Relaxed structures from a DFT study of these cases:
- Fe on Ga's site with added H near the interface of Al2O3 on GaN(0001)
- Fe on Ga's site near the interface of Al2O3 on GaN(0001)

They can include metastable forms and reference structures, such as a clean host or a free molecule. Learned potentials proposed many of the starting structures, and made any amorphous part.

A periodic cell (Al52FeGa74H4N75O79, charge +1, net moment 2 μB), relaxed in r2SCAN:
285
Lattice="11.4785 0 0 -0.4415 11.47 0 -0.3313 -0.3754 23.6772" pbc="T T T"
N 7.858 5.504 0.044
N 0.792 10.094 0.037
N 8.736 2.464 0.111
N 2.522 4.013 0.082
N 10.95 4.794 0.127
N 6.534 0.178 0.235
N 0.333 1.696 0.19
N 4.744 6.271 0.175
N 6.959 8.56 0.155
N 3.902 9.37 0.191
N 1.682 7.068 0.254
N 10.041 7.838 0.293
N 9.15 10.895 0.286
Ga 5.156 1.491 0.671
Ga 2.157 2.202 0.696
Ga 7.35 3.745 0.672
Ga 2.543 10.634 0.737
Ga 8.295 0.739 0.846
Ga 10.47 3.017 0.764
Ga 4.309 4.474 0.751
Ga 1.221 5.25 0.8
Ga 9.571 6.011 0.803
Ga 6.552 6.755 0.772
Ga 3.478 7.58 0.819
Ga 0.338 8.362 0.826
Ga 5.665 9.833 0.826
Ga 10.962 11.345 0.788
Ga 8.68 9.088 0.883
N 5.181 1.45 2.669
N 2.111 2.212 2.673
N 10.497 2.983 2.72
N 7.392 3.737 2.679
N 4.303 4.498 2.718
N 1.224 5.274 2.748
N 6.526 6.794 2.737
N 2.539 10.632 2.707
N 10.948 11.385 2.736
N 8.282 0.7 2.777
N 9.608 6.025 2.759
N 3.431 7.572 2.764
N 0.349 8.336 2.766
N 8.719 9.096 2.812
N 5.642 9.862 2.768
Ga 3.428 0.945 3.336
Ga 0.351 1.711 3.342
Ga 5.637 3.223 3.33
Ga 6.503 0.193 3.364
Ga 8.722 2.493 3.364
Ga 2.545 3.987 3.356
Ga 10.938 4.758 3.384
Ga 7.836 5.506 3.359
Ga 4.759 6.281 3.356
Ga 1.666 7.054 3.393
Ga 10.056 7.811 3.388
Ga 6.95 8.575 3.403
Ga 3.863 9.367 3.369
Ga 0.792 10.119 3.375
Ga 9.172 10.891 3.383
N 6.514 0.187 5.32
N 3.416 0.941 5.311
N 0.346 1.707 5.307
N 8.737 2.475 5.326
N 5.639 3.229 5.298
N 2.534 3.996 5.322
N 10.938 4.755 5.344
N 7.846 5.523 5.318
N 4.752 6.299 5.316
N 3.852 9.368 5.337
N 0.778 10.115 5.324
N 9.178 10.885 5.34
N 1.652 7.059 5.355
N 10.065 7.817 5.352
N 6.958 8.595 5.352
Ga 11.387 -0.072 5.932
Ga 5.183 1.452 5.944
Ga 7.404 3.742 5.949
Ga 4.312 4.506 5.923
Ga 6.526 6.799 5.949
Ga 8.285 0.687 5.952
Ga 2.1 2.216 5.964
Ga 10.504 2.969 5.969
Ga 1.217 5.271 5.986
Ga 9.609 6.029 5.964
Ga 3.427 7.571 5.952
Ga 0.342 8.348 5.98
Ga 8.737 9.095 5.966
Ga 5.626 9.877 5.956
Ga 2.521 10.637 5.954
N 8.305 0.661 7.912
N 5.163 1.438 7.897
N 2.094 2.215 7.931
N 10.523 2.94 7.938
N 7.416 3.736 7.903
N 4.311 4.513 7.87
N 9.617 6.03 7.921
N 6.538 6.815 7.896
N 3.416 7.576 7.904
N 8.754 9.088 7.921
N 5.602 9.887 7.909
N -0.465 11.337 7.899
N 1.207 5.287 7.963
N 0.35 8.407 7.98
N 2.439 10.622 7.954
Ga 8.737 2.449 8.543
Ga 5.631 3.234 8.504
Ga 2.57 3.998 8.544
Ga 4.768 6.299 8.492
Ga 6.961 8.616 8.518
Ga 6.511 0.201 8.561
Ga 3.411 0.959 8.598
Ga 0.363 1.681 8.628
Ga 10.904 4.748 8.587
Ga 7.841 5.529 8.56
Ga 1.681 7.072 8.6
Ga 10.044 7.795 8.61
Ga 3.845 9.349 8.556
Fe 0.759 10.132 8.634
Ga 9.189 10.861 8.573
N 5.634 3.249 10.427
N 4.784 6.318 10.411
N 6.994 8.665 10.446
N 6.495 0.247 10.505
N 3.403 0.919 10.54
N 8.745 2.443 10.478
N 2.605 3.968 10.502
N 7.818 5.529 10.52
N 3.862 9.367 10.482
N 0.841 9.962 10.528
N 9.236 10.874 10.509
N 0.355 1.62 10.613
N 10.879 4.733 10.557
N 1.705 7.015 10.567
N 10.075 7.745 10.551
Ga 7.395 3.713 11.049
Ga 1.228 5.201 11.014
Ga 10.477 2.918 11.149
Ga 4.383 4.553 11.074
Ga 6.515 6.864 11.076
Ga 3.497 7.578 11.1
Ga 8.776 9.103 11.102
Ga 5.644 9.921 11.071
Ga 8.29 0.663 11.178
Ga 5.155 1.521 11.175
Ga 2.132 2.21 11.21
Ga 2.568 10.605 11.217
Ga 9.535 6.007 11.289
Ga 0.346 8.2 11.278
Ga -0.503 11.266 11.282
H 8.346 0.571 12.708
O 1.109 5.02 12.841
O 6.588 7.389 12.833
O 4.778 1.943 12.941
O 7.317 3.354 12.867
O 4.783 4.782 12.91
O 3.885 7.509 12.894
O 9.081 8.956 12.922
O 5.333 10.001 12.879
O 1.834 2.443 13.037
O -0.217 10.678 13.047
O 10.397 2.997 13.076
O 9.038 6.125 13.137
O 2.561 10.826 13.083
O 0.231 7.834 13.169
Al 5.605 3.309 13.747
Al 8.144 7.668 13.672
Al 0.51 3.583 13.798
Al 5.3 8.387 13.816
Al 8.726 2.904 13.888
Al 4.038 6.065 13.922
Al 4.166 10.901 13.949
Al 0.848 6.364 13.953
Al 10.573 9.184 14.081
Al 1.139 11.134 14.302
Al 2.855 2.393 14.514
O 8.653 1.328 14.739
O -0.282 5.218 14.83
O 2.44 6.19 14.762
Al 9.347 5.734 14.922
O 6.969 8.626 14.851
O 5.541 0.48 15.009
O 4.123 3.598 14.987
O 4.255 9.426 14.976
O 0.413 0.778 15.149
O 5.09 6.862 15.061
O 9.656 7.627 15.098
O 3.054 0.73 15.199
O 6.657 2.981 15.221
O 8.978 4.017 15.183
O 0.706 9.62 15.22
O 9.445 10.248 15.202
Al 10.141 0.505 15.366
O 1.372 3.132 15.352
Al 7.03 1.178 15.592
O 7.534 5.948 15.646
Al 7.965 9.646 15.94
Al 6.506 7.323 16.131
Al 7.461 4.226 16.288
Al 4.508 0.845 16.503
Al 2.429 6.502 16.508
Al 0.631 1.978 16.629
Al -0.151 5.078 16.64
O 7.264 11.101 16.558
Al 4.34 3.967 16.72
Al 4.076 9.167 16.668
O 10.331 1.456 16.829
O 2.594 8.226 16.84
O 0.744 6.529 16.87
Al 0.974 9.091 16.884
O 9.733 5.829 16.954
Al 9.622 7.614 17.028
O 7.972 8.276 17.078
O 6.153 1.447 17.207
O 3.813 2.37 17.271
O 5.919 4.531 17.36
O 3.221 5.215 17.411
O 5.331 8.06 17.351
O 10.761 8.915 17.43
O 0.008 3.565 17.505
O 3.98 10.762 17.462
O 8.504 3.826 17.771
Al 9.56 2.463 18.025
Al 7.149 0.373 18.081
O 1.515 1.389 18.103
O 1.552 9.855 18.468
Al 9.057 5.365 18.697
O 8.497 1.194 18.757
Al 3.297 2.324 18.962
O 9.693 7.226 18.996
Al 5.069 7.683 19.067
Al 10.268 9.317 19.114
Al 1.531 -0.019 19.2
Al 5.887 4.643 19.19
O 5.906 10.803 19.255
O -0.632 11.031 19.307
Al 0.309 3.479 19.386
O 2.133 3.679 19.352
O 10.705 4.968 19.444
Al 2.924 5.325 19.376
O 4.644 6.016 19.417
O 1.667 6.647 19.45
O 3.744 8.819 19.425
O 8.678 10.129 19.36
Al 4.092 10.66 19.365
O 10.566 2.205 19.498
O 3.392 0.61 19.602
Al 1.939 8.452 19.649
Al 9.862 0.511 19.684
O 4.804 3.277 19.664
O 7.529 5.212 19.703
Al -0.201 6.674 19.819
O 6.495 8.1 19.942
Al 7.109 9.693 19.871
O 0.107 8.51 20.078
O 1.577 -0.277 21.136
O 6.725 2.09 21.346
O 0.531 3.632 21.313
O 3.039 5.144 21.304
O 3.975 10.627 21.329
O 9.321 0.637 21.416
Al 5.234 2.946 21.549
O 5.799 4.776 21.537
O 2.034 8.652 21.472
O 3.402 2.293 21.556
O 8.957 3.863 21.582
Al 7.596 5.136 21.646
O 10.778 6.324 21.559
O 7.235 9.764 21.642
Al 3.161 0.464 21.673
O 8.015 6.924 21.729
O 4.825 7.646 21.747
O 10.022 9.268 21.745
Al 0.471 9.597 21.762
Al 8.341 2.139 21.898
Al 2.23 3.65 21.866
Al 10.603 4.526 21.919
Al 6.626 8.074 21.89
Al 4.472 5.901 21.987
Al 3.659 9.007 22.01
Al 9.623 7.532 22.143
Al 8.759 10.484 22.142
H -0.019 1.302 22.846
H 6.237 -0.228 22.891
H 1.351 6.718 22.911
N 3.089 0.518 23.652
N 5.257 2.871 23.655

A periodic cell (Al52FeGa74H4N75O79, charge +1, net moment 4 μB), relaxed in r2SCAN:
285
Lattice="11.4785 0 0 -0.4415 11.47 0 -0.3313 -0.3754 23.6772" pbc="T T T"
N 7.857 5.503 0.042
N 0.791 10.093 0.038
N 8.736 2.463 0.111
N 2.521 4.012 0.082
N 10.95 4.792 0.126
N 6.534 0.177 0.234
N 0.333 1.694 0.191
N 4.743 6.271 0.173
N 6.958 8.559 0.154
N 3.901 9.37 0.191
N 1.681 7.068 0.255
N 10.04 7.837 0.294
N 9.151 10.894 0.286
Ga 5.156 1.49 0.669
Ga 2.156 2.201 0.697
Ga 7.35 3.744 0.671
Ga 2.542 10.634 0.738
Ga 8.295 0.738 0.846
Ga 10.47 3.015 0.765
Ga 4.308 4.474 0.75
Ga 1.22 5.249 0.8
Ga 9.57 6.009 0.801
Ga 6.551 6.755 0.771
Ga 3.477 7.579 0.819
Ga 0.337 8.362 0.828
Ga 5.664 9.833 0.825
Ga 10.962 11.343 0.791
Ga 8.679 9.088 0.882
N 5.181 1.449 2.666
N 2.11 2.211 2.673
N 10.498 2.98 2.72
N 7.392 3.735 2.676
N 4.302 4.498 2.717
N 1.223 5.273 2.748
N 6.524 6.793 2.735
N 2.537 10.631 2.71
N 10.949 11.382 2.739
N 8.282 0.699 2.777
N 9.607 6.021 2.756
N 3.43 7.572 2.763
N 0.348 8.336 2.769
N 8.717 9.095 2.809
N 5.641 9.861 2.767
Ga 3.429 0.946 3.335
Ga 0.351 1.708 3.346
Ga 5.636 3.223 3.328
Ga 6.503 0.193 3.363
Ga 8.722 2.491 3.364
Ga 2.545 3.986 3.356
Ga 10.937 4.756 3.383
Ga 7.834 5.504 3.357
Ga 4.757 6.28 3.356
Ga 1.665 7.052 3.393
Ga 10.052 7.808 3.383
Ga 6.949 8.573 3.401
Ga 3.862 9.366 3.37
Ga 0.792 10.118 3.384
Ga 9.172 10.889 3.384
N 6.514 0.186 5.319
N 3.42 0.944 5.306
N 0.347 1.7 5.312
N 8.738 2.472 5.326
N 5.639 3.23 5.295
N 2.534 3.994 5.322
N 10.938 4.752 5.343
N 7.842 5.52 5.314
N 4.749 6.299 5.315
N 10.055 7.81 5.343
N 6.955 8.592 5.349
N 3.853 9.368 5.336
N 0.779 10.11 5.338
N 9.178 10.881 5.341
N 1.651 7.055 5.355
Ga 11.384 -0.077 5.944
Ga 5.186 1.454 5.943
Ga 7.404 3.74 5.948
Ga 4.311 4.506 5.923
Ga 6.524 6.797 5.947
Ga 8.285 0.685 5.952
Ga 2.103 2.212 5.966
Ga 10.505 2.965 5.97
Ga 1.217 5.267 5.986
Ga 9.604 6.023 5.962
Ga 3.425 7.573 5.952
Ga 0.329 8.334 5.976
Ga 8.734 9.091 5.964
Ga 5.627 9.877 5.956
Ga 2.531 10.643 5.961
N -0.041 -0.126 7.915
N 8.309 0.659 7.911
N 5.183 1.452 7.894
N 2.102 2.21 7.933
N 10.527 2.934 7.939
N 7.419 3.733 7.901
N 4.313 4.516 7.87
N 9.605 6.011 7.917
N 6.536 6.812 7.895
N 3.413 7.584 7.905
N 8.754 9.08 7.919
N 5.615 9.887 7.908
N 2.497 10.654 7.947
N 1.209 5.275 7.962
N 0.32 8.347 7.964
Ga 8.741 2.446 8.543
Ga 5.638 3.24 8.504
Ga 2.574 3.992 8.545
Ga 4.765 6.302 8.491
Ga 6.964 8.611 8.517
Ga 6.516 0.202 8.559
Ga 3.437 0.963 8.597
Ga 0.371 1.674 8.629
Ga 10.904 4.742 8.585
Ga 7.837 5.522 8.56
Ga 1.677 7.062 8.596
Ga 10.036 7.772 8.599
Ga 3.858 9.359 8.557
Fe 0.782 10.094 8.618
Ga 9.19 10.854 8.571
N 5.635 3.253 10.428
N 4.782 6.321 10.411
N 6.994 8.664 10.445
N 6.498 0.248 10.503
N 3.41 0.926 10.542
N 8.747 2.444 10.478
N 2.606 3.972 10.503
N 7.816 5.529 10.52
N 10.071 7.742 10.544
N 3.864 9.371 10.485
N 0.842 9.979 10.541
N 9.236 10.873 10.509
N 0.358 1.623 10.617
N 10.879 4.734 10.555
N 1.702 7.021 10.566
Ga 1.227 5.205 11.013
Ga 10.478 2.92 11.148
Ga 7.396 3.714 11.051
Ga 4.383 4.556 11.074
Ga 6.514 6.865 11.076
Ga 3.496 7.583 11.099
Ga 8.776 9.101 11.099
Ga 5.646 9.922 11.07
Ga 8.291 0.664 11.177
Ga 5.16 1.524 11.176
Ga 2.135 2.213 11.213
Ga 2.569 10.614 11.218
Ga 9.534 6.007 11.287
Ga 0.338 8.206 11.272
Ga -0.509 11.273 11.288
H 8.351 0.573 12.707
O 1.106 5.026 12.839
O 6.591 7.389 12.832
O 4.789 1.943 12.942
O 7.319 3.358 12.869
O 4.782 4.783 12.911
O 3.886 7.51 12.893
O 9.084 8.958 12.92
O 5.34 10.001 12.879
O 1.836 2.451 13.041
O 10.397 2.999 13.076
O 9.039 6.127 13.136
O -0.218 10.687 13.052
O 2.566 10.833 13.087
O 0.232 7.843 13.165
Al 5.606 3.312 13.748
Al 8.146 7.67 13.67
Al 0.508 3.589 13.798
Al 5.303 8.386 13.815
Al 8.727 2.905 13.888
Al 4.037 6.066 13.922
Al 4.173 10.898 13.946
Al 0.846 6.37 13.951
Al 10.575 9.189 14.081
Al 1.143 11.143 14.307
Al 2.848 2.401 14.523
O 8.65 1.33 14.74
O -0.283 5.222 14.828
O 2.438 6.194 14.761
Al 9.346 5.735 14.922
O 6.971 8.626 14.851
O 5.535 0.481 15.011
O 4.121 3.603 14.989
O 4.258 9.426 14.975
O 0.409 0.784 15.149
O 5.091 6.862 15.061
O 9.657 7.628 15.098
O 3.044 0.739 15.209
O 6.654 2.983 15.223
O 8.978 4.017 15.184
O 0.707 9.626 15.222
O 9.444 10.25 15.201
Al 10.139 0.507 15.367
O 1.366 3.14 15.355
Al 7.026 1.179 15.593
O 7.534 5.948 15.646
Al 7.964 9.646 15.941
Al 6.507 7.323 16.131
Al 7.461 4.227 16.289
Al 4.503 0.846 16.504
Al 2.427 6.503 16.508
Al 0.627 1.978 16.631
Al -0.152 5.075 16.638
O 7.262 11.102 16.557
Al 4.341 3.97 16.722
Al 4.075 9.167 16.667
O 10.328 1.453 16.832
O 2.591 8.227 16.839
O 0.743 6.524 16.873
Al 0.975 9.098 16.886
O 9.732 5.83 16.954
Al 9.623 7.615 17.027
O 7.973 8.276 17.078
O 6.15 1.447 17.208
O 3.812 2.373 17.273
O 5.92 4.534 17.362
O 3.223 5.218 17.412
O 5.331 8.061 17.351
O 10.763 8.916 17.43
O 0.002 3.563 17.506
O 3.978 10.762 17.462
O 8.503 3.826 17.772
Al 9.558 2.463 18.026
Al 7.147 0.373 18.081
O 1.511 1.39 18.104
O 1.552 9.858 18.47
Al 9.057 5.365 18.697
O 8.495 1.194 18.759
Al 3.298 2.326 18.965
O 9.694 7.227 18.996
Al 5.069 7.684 19.066
Al 10.267 9.316 19.114
Al 1.53 -0.017 19.202
Al 5.888 4.645 19.192
O 5.904 10.803 19.254
O -0.633 11.03 19.308
Al 0.308 3.479 19.386
O 2.132 3.68 19.35
O 10.704 4.968 19.445
Al 2.923 5.326 19.375
O 4.643 6.017 19.419
O 3.743 8.82 19.425
O 8.677 10.129 19.359
Al 4.089 10.661 19.364
O 10.564 2.205 19.5
O 1.667 6.649 19.451
O 3.391 0.611 19.601
Al 1.938 8.453 19.65
Al 9.86 0.51 19.684
O 4.804 3.277 19.665
O 7.529 5.213 19.704
Al -0.201 6.675 19.819
O 6.494 8.1 19.941
Al 7.108 9.694 19.871
O 0.107 8.511 20.079
O 1.576 -0.275 21.137
O 6.725 2.09 21.346
O 0.531 3.631 21.313
O 3.038 5.144 21.304
O 3.974 10.628 21.328
O 9.32 0.637 21.416
Al 5.234 2.946 21.55
O 5.799 4.777 21.536
O 2.033 8.653 21.473
O 3.401 2.293 21.555
O 8.957 3.863 21.582
Al 7.596 5.136 21.647
O 10.778 6.324 21.559
O 7.235 9.765 21.641
Al 3.16 0.464 21.674
O 8.015 6.925 21.729
O 4.824 7.647 21.747
O 10.021 9.268 21.745
Al 0.47 9.597 21.763
Al 8.342 2.139 21.897
Al 2.23 3.649 21.866
Al 10.602 4.525 21.919
Al 6.625 8.074 21.889
Al 4.471 5.901 21.985
Al 3.659 9.008 22.011
Al 9.623 7.531 22.143
Al 8.759 10.483 22.143
H -0.019 1.299 22.847
H 6.238 -0.23 22.89
H 1.349 6.719 22.912
N 3.088 0.518 23.653
N 5.256 2.871 23.654

A periodic cell (Al52FeGa74H4N75O79, charge -1, net moment 2 μB), relaxed in r2SCAN:
285
Lattice="11.4785 0 0 -0.4415 11.47 0 -0.3313 -0.3754 23.6772" pbc="T T T"
N 7.862 5.502 0.033
N 0.793 10.092 0.026
N 8.74 2.462 0.103
N 2.526 4.011 0.077
N 10.954 4.791 0.117
N 6.962 8.558 0.143
N 6.539 0.177 0.222
N 0.336 1.693 0.181
N 4.749 6.269 0.164
N 1.685 7.067 0.243
N 3.906 9.37 0.184
N 10.046 7.837 0.283
N 9.154 10.892 0.277
Ga 5.16 1.488 0.673
Ga 2.158 2.199 0.7
Ga 7.355 3.743 0.675
Ga 2.544 10.632 0.742
Ga 8.299 0.737 0.847
Ga 10.475 3.015 0.766
Ga 4.312 4.474 0.753
Ga 1.224 5.249 0.802
Ga 9.577 6.009 0.803
Ga 6.555 6.755 0.773
Ga 3.481 7.577 0.818
Ga 0.343 8.362 0.83
Ga 5.67 9.833 0.826
Ga 10.966 11.342 0.794
Ga 8.684 9.086 0.882
N 5.186 1.449 2.655
N 2.113 2.211 2.661
N 10.501 2.981 2.712
N 7.396 3.736 2.669
N 4.307 4.497 2.709
N 1.227 5.271 2.738
N 9.612 6.021 2.747
N 6.53 6.793 2.727
N 3.436 7.568 2.749
N 2.54 10.629 2.698
N 10.954 11.381 2.729
N 8.286 0.7 2.768
N 0.354 8.336 2.758
N 8.722 9.095 2.798
N 5.649 9.861 2.756
Ga 3.431 0.943 3.341
Ga 5.64 3.221 3.336
Ga 6.507 0.192 3.37
Ga 0.355 1.706 3.353
Ga 8.727 2.49 3.371
Ga 2.548 3.983 3.363
Ga 10.942 4.756 3.39
Ga 7.841 5.505 3.363
Ga 4.761 6.28 3.362
Ga 1.671 7.052 3.4
Ga 10.06 7.81 3.394
Ga 6.956 8.575 3.409
Ga 3.868 9.364 3.374
Ga 0.796 10.117 3.406
Ga 9.177 10.889 3.393
N 6.515 0.186 5.313
N 3.424 0.947 5.288
N 0.35 1.708 5.297
N 8.741 2.474 5.322
N 5.644 3.229 5.29
N 2.541 3.991 5.316
N 10.943 4.757 5.338
N 7.849 5.52 5.31
N 4.758 6.295 5.31
N 1.663 7.049 5.337
N 10.061 7.813 5.332
N 6.964 8.591 5.345
N 3.866 9.359 5.313
N 0.783 10.111 5.335
N 9.176 10.883 5.327
Ga 4.314 4.504 5.93
Ga 11.387 -0.074 5.984
Ga 8.288 0.682 5.964
Ga 5.181 1.451 5.954
Ga 2.105 2.204 5.974
Ga 10.513 2.967 5.982
Ga 7.407 3.741 5.955
Ga 1.226 5.27 5.996
Ga 9.613 6.033 5.973
Ga 6.53 6.799 5.954
Ga 3.427 7.576 5.958
Ga 0.343 8.332 6.02
Ga 8.748 9.096 5.975
Ga 5.628 9.873 5.965
Ga 2.541 10.637 5.993
N -0.111 -0.043 7.893
N 8.284 0.672 7.912
N 5.181 1.465 7.895
N 2.103 2.206 7.93
N 10.517 2.968 7.938
N 7.414 3.741 7.901
N 4.316 4.517 7.872
N 9.597 6.018 7.918
N 6.54 6.815 7.895
N 3.425 7.579 7.903
N 0.33 8.27 7.937
N 8.764 9.091 7.92
N 5.636 9.879 7.908
N 2.57 10.658 7.903
N 1.224 5.253 7.962
Ga 6.507 0.205 8.55
Ga 8.741 2.451 8.534
Ga 5.637 3.238 8.504
Ga 2.573 3.976 8.542
Ga 4.763 6.31 8.488
Ga 6.982 8.621 8.512
Ga 3.839 9.385 8.537
Ga 3.42 0.919 8.581
Ga 0.351 1.662 8.611
Ga 10.906 4.757 8.574
Ga 7.842 5.528 8.555
Ga 1.662 7.073 8.575
Ga 10.082 7.794 8.582
Ga 9.215 10.884 8.559
Fe 0.753 10.127 8.662
N 5.635 3.254 10.433
N 4.784 6.321 10.413
N 6.998 8.662 10.447
N 6.493 0.249 10.502
N 3.405 0.921 10.547
N 8.742 2.451 10.475
N 2.604 3.968 10.508
N 7.814 5.529 10.52
N 10.072 7.743 10.546
N 3.864 9.374 10.485
N 9.228 10.885 10.517
N 0.351 1.629 10.622
N 10.879 4.738 10.555
N 1.702 7.016 10.569
N 0.825 9.981 10.67
Ga 7.396 3.715 11.047
Ga 1.228 5.21 10.999
Ga 5.639 9.919 11.048
Ga 10.482 2.918 11.128
Ga 4.378 4.557 11.063
Ga 6.515 6.869 11.063
Ga 3.487 7.589 11.081
Ga 8.788 9.108 11.08
Ga 8.291 0.662 11.164
Ga 5.148 1.518 11.166
Ga 2.126 2.203 11.201
Ga 2.535 10.602 11.215
Ga 9.538 6.016 11.265
Ga 0.347 8.232 11.263
Ga -0.488 11.249 11.29
H 8.322 0.625 12.701
O 1.1 5.028 12.838
O 6.59 7.377 12.834
O 4.808 1.939 12.946
O 7.322 3.378 12.878
O 4.768 4.778 12.914
O 3.885 7.504 12.89
O 9.078 8.973 12.922
O 5.359 9.985 12.874
O 1.836 2.456 13.052
O 10.395 3.001 13.079
O 9.033 6.131 13.134
O -0.266 10.741 13.127
O 2.577 10.862 13.122
O 0.216 7.855 13.193
Al 5.606 3.316 13.736
Al 8.15 7.677 13.652
Al 0.506 3.588 13.781
Al 5.303 8.369 13.796
Al 8.733 2.9 13.877
Al 4.022 6.062 13.916
Al 0.832 6.377 13.936
Al 4.194 10.876 13.924
Al 10.576 9.219 14.059
Al 1.137 11.162 14.307
Al 2.832 2.422 14.539
O 8.645 1.332 14.755
O -0.301 5.241 14.827
O 2.421 6.201 14.765
Al 9.333 5.734 14.906
O 6.968 8.613 14.855
O 5.518 0.466 15.014
O 4.111 3.615 15
O 4.263 9.409 14.97
O 5.082 6.845 15.063
O 9.636 7.619 15.109
O 0.413 0.805 15.176
O 6.636 2.979 15.232
O 8.974 4.011 15.185
O 0.723 9.655 15.245
O 9.443 10.243 15.23
O 3.016 0.788 15.264
Al 10.143 0.501 15.359
O 1.342 3.171 15.368
Al 7.01 1.175 15.586
O 7.527 5.934 15.663
Al 7.957 9.636 15.943
Al 6.499 7.313 16.122
Al 7.459 4.216 16.291
Al 4.479 0.849 16.497
Al 2.414 6.491 16.512
Al 0.619 1.972 16.633
Al -0.166 5.05 16.623
O 7.239 11.088 16.554
Al 4.347 3.972 16.727
Al 4.067 9.157 16.657
O 10.318 1.424 16.847
O 0.748 6.465 16.928
O 2.577 8.219 16.851
Al 0.981 9.129 16.894
O 9.729 5.823 16.971
Al 9.62 7.609 17.012
O 7.969 8.272 17.09
O 6.137 1.44 17.206
O 3.815 2.383 17.295
O 5.324 8.054 17.347
O 5.923 4.527 17.377
O 3.236 5.224 17.421
O 10.776 8.894 17.438
O -0.039 3.542 17.513
O 3.968 10.753 17.455
O 8.499 3.816 17.778
Al 9.562 2.459 18.024
Al 7.139 0.369 18.072
O 1.495 1.4 18.124
O 1.559 9.869 18.482
Al 9.06 5.361 18.696
O 8.485 1.189 18.757
Al 3.305 2.333 18.982
O 9.697 7.23 19.011
Al 5.069 7.68 19.061
Al 10.261 9.295 19.118
Al 1.522 -0.012 19.211
Al 5.893 4.644 19.203
O 5.898 10.797 19.248
O 2.128 3.685 19.344
O 8.673 10.122 19.346
O -0.638 11.016 19.312
Al 0.304 3.466 19.386
Al 2.926 5.326 19.372
O 4.647 6.016 19.426
O 3.744 8.816 19.421
Al 4.082 10.657 19.352
O 10.556 2.194 19.51
O 10.704 4.96 19.456
O 1.676 6.648 19.468
O 3.393 0.612 19.598
Al 9.853 0.498 19.674
O 4.808 3.279 19.679
O 7.535 5.213 19.707
Al 1.942 8.452 19.651
Al -0.194 6.668 19.813
O 6.495 8.096 19.934
Al 7.105 9.69 19.86
O 0.116 8.507 20.079
O 1.575 -0.271 21.136
O 6.729 2.091 21.338
O 0.535 3.623 21.31
O 3.043 5.138 21.301
O 3.974 10.627 21.32
O 9.314 0.629 21.407
O 3.398 2.291 21.544
O 5.806 4.779 21.53
O 2.039 8.66 21.469
Al 5.239 2.946 21.561
O 8.961 3.86 21.577
O 10.786 6.323 21.556
O 7.235 9.762 21.63
Al 3.162 0.462 21.677
Al 7.602 5.136 21.653
O 8.02 6.926 21.721
O 4.826 7.647 21.739
O 10.019 9.266 21.729
Al 0.472 9.597 21.762
Al 8.345 2.136 21.895
Al 2.231 3.648 21.87
Al 10.607 4.523 21.913
Al 6.629 8.072 21.887
Al 4.475 5.901 21.982
Al 3.663 9.01 22.011
Al 9.629 7.529 22.138
Al 8.758 10.48 22.14
H -0.016 1.298 22.837
H 6.242 -0.227 22.879
H 1.351 6.716 22.901
N 3.092 0.516 23.644
N 5.259 2.871 23.643
